Calculated properties

crystal	symmetry	method	near-Fermi-level density of states (DOS, window half-width ≈ 0.2 eV) [states/eV per atom]	Drude plasma energy ħω_p averaged over directions [eV]	Drude plasma frequency for light polarized in the basal plane [eV]	unscreened plasma frequency along c [eV]	ρ$_{0λ}$ averaged over transport directions [10⁻¹⁶ Ω m²]	basal-plane ρλ [10⁻¹⁶ Ω m²]
CaPtZn$_2$	P4/mmm, No. 123	r²SCAN	0.374	6.800	6.760	6.879	10.33	10.63